DD-PBE0 on HSE06 geometries run on low quartz (SiO2), B substitutional on Si, charge 0, spin 1/2, about C1 symmetry, nucleus: Si with 4 O at 1.60 to 1.66 Å, 1.66 Å from the atom with the most spin (remark: the isotropic part lacks core polarization) finished: isotropic ²⁹Si hyperfine coupling a = 41.5 MHz, axial ²⁹Si hyperfine coupling b (A∥ = a + 2b) = -0.74 MHz
RPBE on rescaled r2SCAN geometries run on cubic AlIr [No. 221], freestanding (110) thin film (t = 1.06 nm), d = 5 ML, current parallel to [1-10], T = 300 K (remark: not checked against measurements) finished: ballistic conductance per width = 7.30 G₀/nm, ballistic conductance per cross-sectional area = 0.528 ×10¹⁵ S/m², ratio to the bulk's ballistic conductance per area = 1.64, ratio to the bulk's conductivity (at the same constant relaxation time) = 1.37
GGA-PBEsol run on Hf0.5Zr0.5O2 (polar orthorhombic Pca2₁) doped with Cd on 9.38% of the cation sublattice and charge-balanced by vacancies on 4.69% of O sites, fully relaxed, one Zr15Hf14Cd3O61 special quasirandom structure (SQS), single-domain, x_1 along the long axis and x_3 along P, with P referenced to fluorite (remark: not checked against measurements; the polar phase is strongly distorted; a more distorted form of the stress-free polar phase is lower) finished: elastic constant C11 = 294 GPa, elastic constant C22 = 365 GPa, elastic constant C33 = 365 GPa, elastic constant C23 = 128 GPa, elastic constant C13 = 109 GPa, elastic constant C12 = 123 GPa
r2SCAN+rVV10 run on bare W(110) surface, reaction HfCp2Cl2 → C10H9Cl2Hf* + H* (by C-H scission; HfCp2Cl2 = dichlorobis(cyclopentadienyl)hafnium) at a full inhibitor layer of acetylacetone (enol) (bound by Hacac → C5H7O2* + ½ H2; 2.7 per nm²), simulation cell cross-section 1.48 nm² (remark: not checked against measurements) finished: transition-state energy (relative to the separated reactants) = 2.34 eV, activation barrier (from the adsorbed state) = 2.88 eV, shift of the transition-state energy by the inhibitor (inhibited less uninhibited surface, each at its best site) = 4.67 eV, reaction energy (from the separated reactants to the adsorbed products) = 1.59 eV
DD-RSH-CAM run on tetragonal ZrO2 [No. 137], B substitutional on Zr finished: distance from the B atom to its nearest neighbour, O (charge +3) = 1.37 Å, displacement of the B atom from the lattice site (charge +3) = 1.26 Å, distance from the B atom to its nearest neighbour, O (charge -1) = 1.34 Å, displacement of the B atom from the lattice site (charge -1) = 1.39 Å
HISS run on monoclinic ZnGaInO4 [No. 10], Hf substitutional on In paired with the O vacancy, ordered cation arrangement, In site coordinated by 6 O (mean bond 2.19 Å), O site coordinated by 1 Ga + 3 In (mean bond 2.15 Å), magnetization 1 μB in the +2 charge state and 0 μB in the +1 charge state, metastable geometry in the +1 charge state (remark: one charge is never the lowest (negative U); the pair isn't bound at some charges; such values missed their lab check) finished: vertical photoionization energy (electron release from charge +1) = 2.06 eV, vertical emission energy if radiative (hole capture at charge +1) = 1.98 eV
ωB97X-D3(BJ) run on gaseous ReOCl3⁺, doublet, cation of: trichlorooxorhenium finished: Re-O distance = 1.643 Å, shortest Re-Cl distance (center to ligand) = 2.164 Å, longest Re-Cl distance (center to ligand) = 2.170 Å, smallest Cl-Re-Cl angle = 100 degrees, largest Cl-Re-Cl angle = 111 degrees, smallest Cl-Re-O angle = 107 degrees
LAK on r2SCAN geometries run on amorphous oxide with a metal composition of In:Ga:Zn = 1:3:6, Zn atom (bonded to 4 O; 3.89 Å from the defect) at an O vacancy (charge +2; the missing O was bonded to 1 In, 1 Ga and 1 Zn; nearest metals Ga at 2.3 Å, Zn at 2.4 Å, In at 2.5 Å, Ga at 2.7 Å and Zn at 3.2 Å) (remark: such values missed their lab check; a learned potential made the glass) finished: quadrupole coupling C_Q of ⁶⁷Zn = 13.3 MHz
r2SCAN+rVV10 run on Ni_3/O-TiN(111) (full O layer on the next N sites), non-reacted adsorption configuration (remark: this method missed its lab check; an idealized termination) finished: energy of the heaped or upright form less the flat-lying form = 0.73 eV
collision-limit rate theory on ωB97M-V//ωB97X-D3(BJ) run on exchange reaction SnCl2(g) + Zn(C2H5)2(g) → Sn(C2H5)Cl(g) + Zn(C2H5)Cl(g) (remark: not checked against measurements; no saddle was found, and the real rate may be far lower) finished: log10 of an upper bound on the rate constant in cm³ molecule⁻¹ s⁻¹ (100 °C, high-pressure limit) = -9.6, log10 of an upper bound on the rate constant in cm³ molecule⁻¹ s⁻¹ (200 °C, high-pressure limit) = -9.6, log10 of an upper bound on the rate constant in cm³ molecule⁻¹ s⁻¹ (300 °C, high-pressure limit) = -9.5, log10 of an upper bound on the rate constant in cm³ molecule⁻¹ s⁻¹ (400 °C, high-pressure limit) = -9.5
RPBE ΔSCF on r2SCAN+rVV10 geometries run on clean RuAl(110), O atom (bonded to Al and 2 Ru of the surface) of reacted RuO4 (split into O2Ru (on Al and Ru) and 2 × O (on Al and Ru)), adsorbed at a surface density of 1.00 × 10¹⁴ per cm² (remark: its lab check passed, but had no case like this; other products may be lower) finished: core-level O 1s binding energy (from the Fermi level, calibrated to one measured line) = 529.90 eV
LDA on r2SCAN+rVV10 geometries run on ferroelectric Pca2_1 Hf0.5Zr0.5O2(111) film sandwiched between Ru(0001) electrodes under short-circuit conditions, 6 cation planes thick, ordered alloy, hcp Ru strained to fit the film, abrupt single-domain model, polarization counted from cubic fluorite, with Nb in place of all the outermost cations and 1/2 O added for each outermost cation at its top interface, polarized toward the top interface (remark: not checked against measurements; the film became distorted at an interface) finished: shift of the top interface's electron barrier from the stoichiometric interface's = -0.20 eV
r2SCAN + Boltzmann transport with a constant mean free path run on cubic Rh7Mg4As6 [No. 229], r2SCAN-optimized geometry (remark: this method missed its lab check; the bands' parts of the mean Hall coefficient nearly cancel, so unequal scattering could change even its sign) finished: apparent carrier density from the size of the mean Hall coefficient at 295 K = 3.09 ×10²² cm⁻³, Hall mobility at 295 K per nm of mean free path = 0.719 cm²/(V s)
B2GP-PLYP-D3(BJ)//ωB97X-D3(BJ) run on gas-phase dissociation W(tBu)Cl5 → WCl5 + tBu (remark: not checked against measurements) finished: bond dissociation energy at 0 K = 0.88 eV
HSE06 run on bixbyite In2O3, Cu substitutional on In, charge -1, spin 1/2, on the In site with 6 O at a mean 2.19 Å, about C2 symmetry, nucleus: In with 6 O at 2.13 to 2.23 Å, 3.72 Å from the atom with the most spin, mean of 2 alike finished: quadrupole coupling eQVzz/h of ¹¹⁵In = 112 MHz, field-gradient asymmetry η = 0.86, net spin on the atom (in its Voronoi cell) = 0.001 electrons
HSE06//r2SCAN+rVV10 run on hydroxylated (111) surface of MgO bearing 13.1 bridging OH groups per nm², following uptake of 1.1 HF molecules per nm², 0.92 nm^2 surface supercell (remark: a rebuilt layer, which a real surface needn't reach) finished: highest occupied level of the slab's upper half (relative to vacuum) = -5.00 eV, lowest unoccupied level of the slab's upper half (relative to vacuum) = -0.76 eV
r2SCAN+rVV10//rev-vdW-DF2 run on the reaction CH3F* → CH3* + F* on Al/Rh-terminated RhAl(110) (remark: the same calculation in rev-vdW-DF2 missed its lab check) finished: activation barrier from the adsorbed reactant = 0.80 eV, energy of the transition state relative to the gas-phase reactant = 0.49 eV
r2SCAN+rVV10 run on an N dangling bond (backed by three Ga) near the interface of HfO2 on GaN(0001), 1.1 Å into the GaN from interface 2, the N face, (000-1), of GaN against HfO2, total charge 0, reaction: N• + H2 → N-H + H (remark: one path at one site in one model; the start is hardly a minimum; the released atom ends up bonded, not free; not checked against measurements) finished: energy of the initial state relative to the neutral dangling bond alone and H2 in the gas = 0.57 eV
HSE06 run on Si, Ge at an interstitial site, charge +1, spin 1/2, about C3v symmetry, nucleus: Si with 4 Si at 2.35 to 2.36 Å, 4.51 Å from the atom with the most spin, mean of 3 alike (remark: this charge is never the stable one; probably depends on the cell's size; the isotropic part lacks core polarization) finished: principal ²⁹Si hyperfine value (smallest in size) = -58.9 MHz, principal ²⁹Si hyperfine value (middle in size) = -59.1 MHz, principal ²⁹Si hyperfine value (largest in size) = -63.4 MHz
vdW-DF2 run on SiCl2 adsorbed on bare NiAl(110), coverage 1.08 per nm², intact (remark: the same calculation in r2SCAN+rVV10 missed its lab check) finished: adsorption energy (negative if bound) = -1.32 eV
LAK on r2SCAN geometries run on amorphous In-Ga-Zn oxide (In:Ga:Zn = 1:1:2), Ga atom (bonded to 4 O; to 5 O without the defect; 2.08 Å from the defect) at an O vacancy (charge +2; the missing O was bonded to 2 Ga and 1 Zn; nearest metals Ga at 2.1 Å, Zn at 2.4 Å, Zn at 3.1 Å, Ga at 3.2 Å and Zn at 3.5 Å) (remark: such values missed their lab check; a learned potential made the glass) finished: quadrupole coupling C_Q of ⁷¹Ga = 27.1 MHz
scalar-relativistic r2SCAN run on isolated neutral Cd–La diatomic system, lowest-energy state found, classical scattering from the repulsive branch, La incident on Cd at rest, as a function of laboratory energy (remark: not checked against measurements) finished: nuclear stopping cross section (at 224 eV) = 618 eV Å², nuclear stopping cross section (at 671 eV) = 1180 eV Å², nuclear stopping cross section (at 2236 eV) = 2270 eV Å², nuclear stopping cross section (at 6707 eV) = 3680 eV Å²
ωB97M-V//PBE0-D3(BJ) run on the gas-phase reaction Ti(iPr)4 → TiH(iPr)3 + propene (remark: not checked against measurements) finished: activation enthalpy at 298 K (one step) = 114.1 kJ/mol, Gibbs energy of activation at 298 K and 1 bar (one step) = 118 kJ/mol, Gibbs energy of activation at 500 K and 1 bar (one step) = 120 kJ/mol, Gibbs energy of activation at 700 K and 1 bar (one step) = 120 kJ/mol
r²SCAN run on 4H-SiC [No. 186], In substitutional on Si, 4H, q = -1, Si site (4 × C at 1.89–1.90 Å) (remark: such values missed their lab check) finished: initial-state C 1s binding-energy shift from the perfect crystal (mean over 3 atoms 2.1 Å from the defect's centre, the lower in value of 2 sorts there) = -0.97 eV, initial-state C 1s binding-energy shift from the perfect crystal (one atom 2.1 Å from the defect's centre, the higher in value of 2 sorts there) = -0.91 eV
r2SCAN-D4/SMD//B3LYP-D4 run on cleavage of the Ge–Si bond by aqueous HF2⁻ in the GeH(GeH3)2-SiH3 cluster model of SiGe, 1 M etchant, +3 explicit H2O, direct reaction, no adduct formed (remark: this method missed its lab check; no saddle was found, so a constrained structure stands in for it) finished: Gibbs energy of the first transition state relative to the separated reactants (Ge-F forms and Ge-Si breaks, 25 °C) = 176.3 kJ/mol
r2SCAN+rVV10 run on β-Si3N4(0001) with 6.0 NH2 and 6.0 NH per nm², in which F has replaced 6.0 NH2 per nm², 1.50 nm^2 surface supercell finished: number of broken back bonds in the cell = 0.0
r²SCAN run on amorphous oxide with a metal composition of In:Ga:Zn = 2:2:1, O atom (bonded to 1 In, 1 Ga and 2 Zn; 3.01 Å from the defect) at interstitial H (charge -1; as H on metal; nearest metals Zn at 1.6 Å, In at 2.3 Å, In at 2.6 Å, Ga at 3.4 Å and In at 3.6 Å) (remark: such values missed their lab check; a learned potential made the glass; usually not the lowest form at this charge) finished: quadrupole coupling C_Q of ¹⁷O = 2.30 MHz, field-gradient asymmetry η = 0.69
r2SCAN ΔSCF on r2SCAN+rVV10 geometries run on hydroxylated monoclinic HfO2(-111), with 2.3 terminal OH and 2.3 bridging OH per nm², surface O atom (bonded to Hf, and to Si of the adsorbate; accepting an H bond from O; level with the adsorbate-free surface's top heavy atom) beside the adsorbed product of the step O-H* + Si2Cl6 → O-Si(SiCl3)Cl2* + HCl (SiCl3 = trichlorosilyl), coverage 0.76 per nm² (remark: its lab check passed, but had no case like this; the product may have lower forms) finished: core-level O 1s binding energy (from the vacuum level of the adsorbate-free surface, calibrated to one measured line) = 535.22 eV, core-level O 1s binding-energy shift (relative to the substrate's own line) = 0.02 eV, initial-state part of the O 1s shift (relative to the substrate's own line) = -0.38 eV, final-state (screening) part of the O 1s shift (relative to the substrate's own line) = 0.40 eV
rev-vdW-DF2//r2SCAN+rVV10 run on β-phase ZrF4(100), reaction Zr* + 4 F* + 2 Hdmae(g) → Zr vacancy + ZrF2(dmae)2(g) + 2 HF(g) (dmae = 2-dimethylaminoethoxide) at a top Zr atom (originally bonded to 6 F), 1.54 nm^2 surface supercell (remark: r2SCAN+rVV10 missed its lab check on which materials etch) finished: overall reaction energy per atom removed = 2.43 eV
PBEsol ΔSCF on r2SCAN+rVV10 geometries run on bare Ru(0001), Ru atom (in O2Ru; bonded to 2 O, and to 2 Ru of the surface) of reacted RuO4 (split into O2Ru (on Ru) and 2 × O (on Ru)), coverage 0.99 per nm² (remark: its lab check passed, but had no case like this; other products may be lower; less sure for a transition metal in a compound) finished: core-level Ru 3d5/2 binding energy (from the Fermi level, calibrated to one measured line) = 280.93 eV, core-level Ru 3d5/2 binding-energy shift (relative to the substrate's own line) = 0.93 eV
r2SCAN-D4//ωB97X-D3(BJ) run on the gas-phase dissociation AlH3(NCMe) → AlH3 + MeCN, NCMe: acetonitrile (remark: not checked against measurements) finished: bond dissociation energy at 0 K = 0.96 eV
RPBE//r2SCAN+rVV10 run on HfF4(100), reaction Hf* + 4 F* + 4 CH4(g) → Hf vacancy + Hf(CH3)4(g) + 4 HF(g) at a top Hf atom (originally bonded to 6 F), 1.52 nm^2 surface supercell (remark: r2SCAN+rVV10 missed its lab check on which materials etch) finished: overall reaction energy per atom removed = 10.36 eV